Calculated properties

anatase TiO₂ co-doped with 1 Ga on Ti and 1 Cl on O sites per 8 formula units, most stable of the configurations tested, unstressed, P1 space group, axes in the ideal anatase setting with a ≤ b / PBEsol on r2SCAN+rVV10 geometries (remark: not checked against measurements) / mean Born effective charge of Ga along a: 3.87 e / mean Born effective charge of Ga along b: 3.01 e / mean Born effective charge of Ga along c: 3.82 e / mean Born effective charge of Ti along a: 6.04 e / mean Born effective charge of Ti along b: 5.01 e / mean Born effective charge of Ti along c: 5.31 e
rutile-structured TiO₂ with 2 gallium substituted for titanium and 1 missing oxygen atom per 8 formula units, lowest-energy config. found, (110) film strained to match SnO₂, s.g. P1, ideal rutile axes a ≤ b / PBEsol on r2SCAN+rVV10 geometries (remark: not checked against measurements; for one orientation of the dopants) / mean Born effective charge of Ga along a: 3.19 e / mean Born effective charge of Ga along b: 3.26 e / mean Born effective charge of Ga along c: 3.85 e / mean Born effective charge of Ti along a: 5.25 e / mean Born effective charge of Ti along b: 5.43 e / mean Born effective charge of Ti along c: 5.81 e
perovskite CaTiO3 with 1 Ga for Ti and 1 F for O in 8 formula units, lowest arrangement found, stress-free, space group P1, pseudocubic axes a ≤ b ≤ c / PBEsol on r2SCAN+rVV10 geometries (remark: not checked against measurements) / mean Born effective charge of Ga along a: 4.26 e / mean Born effective charge of Ga along b: 4.29 e / mean Born effective charge of Ga along c: 3.42 e / mean Born effective charge of O along a: -3.00 e / mean Born effective charge of O along b: -3.00 e / mean Born effective charge of O along c: -2.87 e
rutile-structured TiO₂ with 2 gallium substituted for titanium and 1 missing oxygen atom per 8 formula units, lowest-energy configuration sampled, (001) thin film at +2% biaxial epitaxial strain, space group P1, axes referred to ideal rutile with a ≤ b / PBEsol on r2SCAN+rVV10 geometries (remark: not checked against measurements) / mean Born effective charge of Ga along a: 3.16 e / mean Born effective charge of Ga along b: 3.21 e / mean Born effective charge of Ga along c: 3.99 e / mean Born effective charge of Ti along a: 5.45 e / mean Born effective charge of Ti along b: 5.60 e / mean Born effective charge of Ti along c: 6.56 e